Computed values

Crystal, Case, Functional, Remark, Fermi level position above the Si₀.₅Ge₀.₅ VBM where the stable charge state changes between 0 and -1 [eV]
interstitial H near the interface of pseudomorphic Si0.5Ge0.5 on Si(001), "7.4 Å into the Si0.5Ge0.5 from interface 1, bonded to 1 Ge + 1 Si at charge +1, bonded to 1 Si at charge -1", TASK, one site in one model; one charge is only metastable; the same calculation in HSE06 missed its lab check, -0.18